Computed values

| Formula | Space group | Method | Result |
|---|---|---|---|
| rhombohedral Li<sub>3</sub>VO<sub>4</sub>·6H<sub>2</sub>O | R3, #146 | r²SCAN | mean atoms-in-molecules (AIM) basin volume for Li 3.2 Å^3; mean atoms-in-molecules (AIM) basin volume for V 7.6 Å^3; mean atoms-in-molecules (AIM) basin volume for O 19.2 Å^3; mean atoms-in-molecules (AIM) basin volume for H 1.6 Å^3 |
| hexagonal LaCu<sub>2</sub>Ga | P6<sub>3</sub>/mmc, #194 | r²SCAN | mean atoms-in-molecules (AIM) basin volume for La 24.4 Å^3; mean atoms-in-molecules (AIM) basin volume for Cu 17.0 Å^3; mean atoms-in-molecules (AIM) basin volume for Ga 19.7 Å^3 |
| tetragonal VAu<sub>6</sub>Zn | P4/mmm, #123 | r²SCAN | mean atoms-in-molecules (AIM) basin volume for V 11.0 Å^3; mean atoms-in-molecules (AIM) basin volume for Au 18.7 Å^3; mean atoms-in-molecules (AIM) basin volume for Zn 11.8 Å^3 |
| monoclinic AcAsO<sub>4</sub> | P2<sub>1</sub>/c, #14 | r²SCAN | mean atoms-in-molecules (AIM) basin volume for Ac 20.9 Å^3; mean atoms-in-molecules (AIM) basin volume for As 7.7 Å^3; mean atoms-in-molecules (AIM) basin volume for O 15.2 Å^3 |
| δ-Ni2Al3 | P-3m1 | r²SCAN | mean atoms-in-molecules (AIM) basin volume for Ni 22.9 Å^3; mean atoms-in-molecules (AIM) basin volume for Al 7.2 Å^3 |
| orthorhombic ScMnBa<sub>2</sub>Te<sub>5</sub> | Cmc2<sub>1</sub>, orthorhombic | r2SCAN+rVV10 | mean atoms-in-molecules (AIM) basin volume for Ba 27.9 Å^3; mean atoms-in-molecules (AIM) basin volume for Mn 15.7 Å^3; mean atoms-in-molecules (AIM) basin volume for Sc 12.3 Å^3; mean atoms-in-molecules (AIM) basin volume for Te 44.2 Å^3 |
| Rh3Zn2Ge | P-3m1 | r²SCAN | mean atoms-in-molecules (AIM) basin volume for Rh 15.8 Å^3; mean atoms-in-molecules (AIM) basin volume for Zn 10.2 Å^3; mean atoms-in-molecules (AIM) basin volume for Ge 12.3 Å^3 |
| KZn2(HPO4)(PO4) | P-1 | r²SCAN | mean atoms-in-molecules (AIM) basin volume for K 20.4 Å^3; mean atoms-in-molecules (AIM) basin volume for Zn 11.0 Å^3; mean atoms-in-molecules (AIM) basin volume for H 1.4 Å^3; mean atoms-in-molecules (AIM) basin volume for P 2.8 Å^3; mean atoms-in-molecules (AIM) basin volume for O 17.2 Å^3 |